r²SCAN-D4//ωB97X-D3(BJ) predicts that the gas-phase addition MoO2Br2 + NH3 → MoO(NH2)(OH)Br2 (remark: not checked against measurements) has an activation enthalpy at 298 K relative to the separated reactants on the singlet surface of 82.1 kJ/mol.
r²SCAN-D4//PBE0-D3(BJ) predicts that the gas-phase reaction W(OMe)5 → WH(OMe)4 + HCHO (remark: not checked against measurements; the saddle lies below the separated products; the functionals disagree widely) has a H_TS − H_reactants at 298 K, single step of 146.8 kJ/mol.
ωB97M-V//PBE0-D3(BJ) predicts that the gas-phase reaction Ir(iPr-amd)(chd) + H2 → IrH(chd) + HiPr-amd (chd: 1,3-cyclohexadiene, iPr-amd: N,N'-diisopropylacetamidinato) (remark: not checked against measurements; the saddle lies below the separated products; oxidative addition wasn't searched) has a one-step barrier height in enthalpy at 298 K with respect to the free reactants of 52.4 kJ/mol, a Δ‡G (one step, 298 K, 1 bar, from separated reactants) of 92 kJ/mol, a Δ‡G (one step, 500 K, 1 bar, from separated reactants) of 120 kJ/mol and a Δ‡G (one step, 700 K, 1 bar, from separated reactants) of 148 kJ/mol.
PBE0-D3(BJ)//ωB97X-D3(BJ) gives the gas-phase reaction Ru(tmm)(CO)2 + Si(OH)(NH2)3 → RuH(OSi(NH2)3)(tmm)(CO)2 (second reactant: a molecular model of a silanol on nitride; surface modeled: silicon nitride; tmm: trimethylenemethane) (remark: not checked against measurements) a TS enthalpy relative to isolated reactants (triplet surface, T = 298 K) of 184.7 kJ/mol.
r²SCAN-D4//PBE0-D3(BJ) predicts that the gas-phase reaction Si(CH3)3(OH) → Si(CH2)(CH3)2 + H2O (remark: the same calculation in ωB97M-V missed its lab check on main-group barriers; the saddle lies below the separated products) has a transition-state enthalpy relative to reactants at 298 K, one step of 294.7 kJ/mol.
PBE0-D3(BJ) predicts that the gas-phase reaction AlH2(SMe) → AlH + MeSH (remark: not checked against measurements) has a H_TS − H_reactants at 298 K, single step of 246.9 kJ/mol and a ΔS^‡ for one step at 298 K, 1 bar of 4 J/(mol K).
ωB97M(2)//PBE0-D3(BJ) predicts that the gas-phase reaction MoO2(tBu-amd)2 + NH3 → MoO2(NH2)(tBu-amd) + HtBu-amd (tBu-amd: N,N'-di-tert-butylacetamidinato) (remark: not checked against measurements; the barrier from the reactants' complex may be much higher) has a one-step barrier height in enthalpy at 298 K with respect to the free reactants of 77.6 kJ/mol.
PBE0-D3(BJ)//ωB97X-D3(BJ) gives the gas-phase reaction C6H5NH2 + Si(OH)3(Si(OH)3) → SiH(OH)3 + Si(OH)3(NHC6H5) (second reactant: a molecular model of an oxygen vacancy, which is an Si-Si bond; surface modeled: silica) (remark: not checked against measurements) an activation enthalpy at 298 K relative to the separated reactants on the singlet surface of 101.8 kJ/mol.
CCSD(T)//PBE0-D3(BJ) predicts that the gas-phase reaction Sn(iPr)(NMe2)3 + HF → Sn(iPr)F(NMe2)2 + HNMe2 (remark: not checked against measurements; the reactants first form a complex; the barrier from the reactants' complex may be much higher) has a one-step barrier height in enthalpy at 298 K with respect to the free reactants of -56.5 kJ/mol.
CCSD(T)//ωB97X-D3(BJ) gives the silylation channel of the gas-phase Nb(CH3)3Cl2 + SiH4 reaction leading to Nb(SiH3)(CH3)3Cl + HCl (remark: not checked against measurements; its basis overbinds saddles with such heavy atoms, so the barrier is probably too low) an activation enthalpy at 298 K relative to the separated reactants on the singlet surface of 170.0 kJ/mol.
ωB97M(2)//PBE0-D3(BJ) predicts that the gas-phase reaction SiMe3(NEt2) + NH3 → SiMe3(NH2) + HNEt2 (remark: not checked against measurements; the barrier from the reactants' complex may be much higher) has a one-step barrier height in enthalpy at 298 K with respect to the free reactants of 141.8 kJ/mol.
CCSD(T)//PBE0-D3(BJ) predicts that the gas-phase reaction vtms → Si(CH2)(CH3)2 + C2H4 (vtms: vinyltrimethylsilane, SiC5H12) (remark: the same calculation in ωB97M-V missed its lab check on main-group barriers) has a transition-state enthalpy relative to reactants at 298 K, one step of 360.2 kJ/mol.
r²SCAN-D4//PBE0-D3(BJ) gives the gas-phase reaction NbCl5 + SiH4 → NbHCl4 + SiH3Cl (remark: not checked against measurements) a one-step barrier height in enthalpy at 298 K with respect to the free reactants of 71.8 kJ/mol.
PBE0-D3(BJ)//ωB97X-D3(BJ) gives the gas-phase reaction WO2Cl2 + N2H4 → WO2(NH2NH)Cl + HCl (remark: the same calculation in ωB97M-V missed its lab check on activation energies; the saddle lies below the separated products) an activation enthalpy at 298 K relative to the separated reactants on the singlet surface of 4.0 kJ/mol.
ωB97M(2)//PBE0-D3(BJ) predicts that the gas-phase reaction In(NEtMe)3 → In(NHMe)(NEtMe)2 + C2H4 (remark: not checked against measurements) has a H_TS − H_reactants at 298 K, single step of 258.2 kJ/mol.
ωB97M-V//ωB97X-D3(BJ) gives the gas-phase reaction Ru(C2H5)Cp(CO)2 + cyclo[NHSiH2NHSiH2] → Ru(cyclo[NSiH2NHSiH2])Cp(CO)2 + C2H6 (second reactant: a molecular model of a silazane ring of two Si; surface modeled: silicon nitride) (remark: not checked against measurements; a structure keeps a stray imaginary mode) an activation enthalpy at 298 K relative to the separated reactants on the singlet surface of 226.3 kJ/mol.
r²SCAN-D4//ωB97X-D3(BJ) predicts that the gas-phase ligand exchange WH2Cp2 + Al(CH3)2Cl → WHCp2Cl + AlH(CH3)2 (remark: not checked against measurements; the saddle lies below the separated products) has an activation enthalpy at 298 K relative to the separated reactants on the singlet surface of 95.8 kJ/mol.
CCSD(T)//PBE0-D3(BJ) gives the gas-phase reaction WCl6 + H2O → WCl5(OH) + HCl (remark: not checked against measurements; the barrier from the reactants' complex may be much higher) a one-step barrier height in enthalpy at 298 K with respect to the free reactants of 89.5 kJ/mol.
PBE0-D3(BJ)//ωB97X-D3(BJ) predicts that the gas-phase reaction between VOCl3 and SiH4 yielding the addition product V(SiH3)(OH)Cl3 (remark: not checked against measurements) has an activation enthalpy at 298 K relative to the separated reactants on the singlet surface of 151.5 kJ/mol.
r²SCAN-D4//PBE0-D3(BJ) predicts that the gas-phase reaction InMe2Cl + H2O → InMeCl(OH) + CH4 (remark: not checked against measurements; the barrier from the reactants' complex may be much higher) has a one-step barrier height in enthalpy at 298 K with respect to the free reactants of 38.9 kJ/mol.
PBE0-D3(BJ)//ωB97X-D3(BJ) gives the vapor-phase conversion of GeCl4 and SiH3N(CH3)2 into GeCl3N(CH3)2 and SiH3Cl by exchange of ligands (remark: not checked against measurements; part of the path wasn't followed, so the barrier may be higher) an activation enthalpy at 298 K relative to the separated reactants on the singlet surface of 48.8 kJ/mol.
ωB97M(2)//ωB97M-V predicts that the gas-phase reaction Y(MeCp)3 + HF → Y(MeCp)2F + MeCpH (remark: not checked against measurements; the reactants first form a complex; the barrier from the reactants' complex may be much higher) has a one-step barrier height in enthalpy at 298 K with respect to the free reactants of -28.3 kJ/mol.
ωB97M-V//PBE0-D3(BJ) gives the gas-phase reaction SiH3(NsBu2) + HF → SiH3F + HNsBu2 (remark: not checked against measurements; the barrier from the reactants' complex may be much higher) a one-step barrier height in enthalpy at 298 K with respect to the free reactants of 3.0 kJ/mol, a Δ‡G (one step, 298 K, 1 bar, from separated reactants) of 53 kJ/mol, a Δ‡G (one step, 500 K, 1 bar, from separated reactants) of 86 kJ/mol and a Δ‡G (one step, 700 K, 1 bar, from separated reactants) of 120 kJ/mol.
PBE0-D3(BJ) predicts that the gas-phase reaction WH6 + H2O → WH5(OH) + H2 (remark: not checked against measurements; the reactants first form a complex; the barrier from the reactants' complex may be much higher) has a one-step barrier height in enthalpy at 298 K with respect to the free reactants of -31.7 kJ/mol and a ΔS_act at 298 K, 1 bar (one step, reactants at infinite separation) of -134 J/(mol K).